Simulation summary

* clean (111) surface of platinum, surface Pt atom (bonded to 9 Pt, and to Ru of the adsorbate; 0.1 Å above the adsorbate-free surface's top heavy atom) beside the adsorbed product of the step RuO4 → RuO3* + O*, at a coverage of 0.94/nm²: r2SCAN ΔSCF on r2SCAN+rVV10 geometries (remark: its lab check passed, but had no case like this; the program warned about the relaxation's electronic state; the product may have lower forms) Fermi-referenced Pt 4f7/2 XPS binding energy calibrated to a single measured peak 71.18 eV, binding energy offset of the platinum 4f7/2 photoemission peak from the substrate's own peak 0.12 eV, Pt 4f7/2 XPS shift due to initial-state effects, measured from the substrate's own peak -0.06 eV, Pt 4f7/2 core-level shift from the substrate line (final-state part only) 0.18 eV